Simulation summary

According to DFT-PBEsol, Al2Fe7 in P-3m1 (+2.4% (0001) biaxial strain) has a softest optical mode frequency at q = 0 (negative if unstable) of 119.7 cm^-1.

According to DFT (LDA), AlNiAs in F-43m has a softest optical mode frequency at q = 0 (negative if unstable) of 204.2 cm^-1.

According to DFT-PBEsol, ScMg4Sr in F-43m (uniaxial strain ∥ [110]: +1.6%) has a softest optical mode frequency at q = 0 (negative if unstable) of 105.6 cm^-1.

According to DFT-PBEsol, Zn3Mg2STe4 in R3m has a softest optical mode frequency at q = 0 (negative if unstable) of 22.24 cm^-1.

At the r2SCAN+rVV10 level, PdSeO3 in P21/m (-1.6% (001) biaxial strain) shows a softest optical mode frequency at q = 0 (negative if unstable) of 98.84 cm^-1.

According to DFT-r2SCAN, TiMgTeO6 in P312 has a softest optical mode frequency at q = 0 (negative if unstable) of 89.88 cm^-1, a ⟨ε∞⟩ of 4.197, a n∞ (orientational average) of 2.049 and an extraordinary minus ordinary refractive index of -0.369.

At the DFT-r2SCAN level, ZrCdRb2O4 in I-4 shows a softest optical mode frequency at q = 0 (negative if unstable) of 62.64 cm^-1.

At the PET-MAD-S 1.6 (machine-learned potential) level, Cu2V3 in I4/mmm shows a softest optical mode frequency at q = 0 (negative if unstable) of 146.2 cm^-1.